{"compound": "CdLaZnIn2", "space_group": "I4mm, #107", "method": "AM05", "density of electronic states g(E) within roughly 0.2 eV on either side of the Fermi level [states/eV per atom]": 0.263}
{"compound": "Cu5Ag3", "space_group": "Amm2, #38", "method": "GGA-PBEsol", "density of electronic states g(E) within roughly 0.2 eV on either side of the Fermi level [states/eV per atom]": 0.328}
{"compound": "Ga3AsBi2", "space_group": "I-4m2", "system": "on the lattice of Ga3AsSb2", "method": "GGA-PBEsol", "density of electronic states g(E) within roughly 0.2 eV on either side of the Fermi level [states/eV per atom]": 0.062}
{"compound": "CoCrF6", "space_group": "R-3, #148", "system": "fixed CoWF6 cell", "method": "GGA-PBEsol", "density of electronic states g(E) within roughly 0.2 eV on either side of the Fermi level [states/eV per atom]": 1.579, "spin polarization around the Fermi energy [%]": 20.17, "largest atomic spin magnetic moment [Bohr magnetons]": 2.821}